Computed values

Calculations on a manganese dopant on a hafnium site in monoclinic HfO₂ in P2₁/c, monoclinic (charge state -2, 5 unpaired electrons) with r²SCAN yield an interatomic distance r(Mn–O) to the 7th closest O atom of 2.41 Å and a Mn–O stretching force constant for the 7th nearest O atom of -0.6 eV/Å².
Calculations on the aqueous cleavage of the Ge-H bond of GeH3-H by OH⁻ with N(CH3)4⁺ (3 further explicit waters, etchant at 1 mol/L, its parts already together, associative path) with LC-ωPBE-D3(BJ)/SMD//B3LYP-D4 (remark: this method missed its lab check; a structure keeps a stray imaginary mode) yield a G_rel of the 3rd TS (H transfer, T = 25 °C, zero at separated reactants) of 115.0 kJ/mol.
With DD-PBE0 on HSE06 geometries, we obtain for a tantalum dopant on an aluminum site in sapphire (Al₂O₃) (charge -1, spin 3/2, about C3 symmetry, nucleus: Ta with 6 O at 2.11 to 2.16 Å, part of the defect and with the most spin) (remark: transition-metal guests' couplings missed their lab check; the orbital term is left out, and may be large; the isotropic part lacks core polarization) an axial component b of the ¹⁸¹Ta hyperfine tensor (A∥ = A_iso + 2b) of -0.63 MHz.
Calculations on HfSi₂ in Cmcm, orthorhombic (C49 phase (c < a < b setting), uniaxial tension along [100], lateral stresses relaxed) with r²SCAN (remark: past the first instability in r2SCAN) yield an ε_trans (⊥ load, ⊥ [010]) at ε_axial = +25% of -5.2 %.
Calculations on ZrF₃ adsorbed on the ZrAl₃(110) surface, D0₂₃ structure, Al-terminated with rev-vdW-DF2 (remark: this method missed its lab check on binding energies) yield a harmonic ΔG_ads at 200 °C, 10 Pa of -1.31 eV, a harmonic ΔG_ads at 300 °C, 10 Pa of -1.03 eV and a harmonic ΔG_ads at 400 °C, 10 Pa of -0.76 eV.
Calculations on the 12 non-hydroxyl O atoms (those within 4 Å of the defect) at interstitial H (charge -1; as a hydroxyl; nearest metals Zn at 2.3 Å, Ga at 2.6 Å, In at 2.7 Å, In at 2.7 Å and In at 2.8 Å) in In-Ga-Zn oxide (amorphous, 1:2:1 metal atomic ratio) with r²SCAN (remark: not checked against measurements; a learned potential made the glass; metals trap two of the electrons, and in HSE06 such forms are almost never as stable as charge +1; includes a lasting rearrangement of the glass; without the cell's charged background, about 0.2 eV higher per unit of positive charge) yield an initial-state ⟨E_B(defect) − E_B(no defect)⟩ for the O 1s level of the same atoms of 0.04 eV.
Calculations on V_O near the interface of orthorhombic HfO₂ with its (100) face on amorphous SiO₂ (interface 2, depth 4.6 Å into a-SiO₂, 2 silicon neighbors) with TASK (remark: one site in one model; a metastable level in HSE06; not converged with the cell's size; the same calculation in HSE06 missed its lab check) yield a position of the +2/+1 level above the valence-band top of orthorhombic HfO₂ of 3.37 eV.
Calculations on the reactant complex of the gas-phase addition Nb((CH3)3CN)(N(CH3)2)3 + N2H4 → Nb((CH3)3CNH)(N(CH3)2)3(NH2NH) (singlet) with PW6B95-D3(BJ)//ωB97X-D3(BJ) (remark: not checked against measurements) yield an enthalpy at 298 K with respect to the infinitely separated reactants of -32.1 kJ/mol.